bare W(110), surface W atom (bonded to 10 W, and to N, C and Mo of the adsorbate; 0.1 Å above the adsorbate-free surface's top heavy atom) beside reacted Mo(NMe2)4 (split into C8H22MoN4 (on W) and 2 × H (on W)), coverage 0.88 per nm² by RPBE ΔSCF on r²SCAN+rVV10 geometries (remark: its lab check passed, but had no case like this; other products may be lower) => BE(W 4f7/2) relative to the Fermi edge with single-line experimental calibration 31.44 eV, binding energy offset of the tungsten 4f7/2 photoemission peak from the substrate's own peak 0.04 eV